DFT results

HSE06 hybrid DFT gives interstitial O near the a-HfO2/a-InGa3Zn2O8 interface (6.3 Å into the amorphous InGa3Zn2O8 from interface 1, bonded to 1 Ga + 1 O at charge +1, bonded to 1 Ga + 1 In + 2 Zn at charge -2) (remark: one site in one model; the defect moves or rebonds away from this site; its depth differs with its charge) a total spin magnetisation in charge state -1 of 1 μ_B, a shortest interatomic distance from the O atom to a bonded neighbour, Ga, charge state -1 of 1.902 Å, an IAO partial charge on O (charge state -1) of -1.00 e and a Hirshfeld spin moment of the O atom carrying the most spin, charge state -1 of 0.46 μ_B.
LAK on r²SCAN geometries gives an In atom (with a share of the trapped electrons; neighbours O at 2.15, 2.17, 2.18, 2.22 and 2.38 Å; nearest metal In at 3.16 Å; 1.99 Å from the defect) at an O vacancy holding one H (charge -1; as H on metal; the missing O was bonded to 3 In and 1 Zn; nearest metals In at 2.0 Å, In at 2.0 Å, Zn at 2.3 Å, In at 2.7 Å and Zn at 3.2 Å) in amorphous In-Ga-Zn oxide (In:Ga:Zn = 4:2:3) (remark: such values missed their lab check, which had only other elements; a learned potential made the glass; it may ionize in a larger cell; metals trap two of the electrons, and in HSE06 such forms are almost never as stable as charge +1) an indium-115 quadrupolar coupling C_Q of 168 MHz and a η (EFG) of 0.41.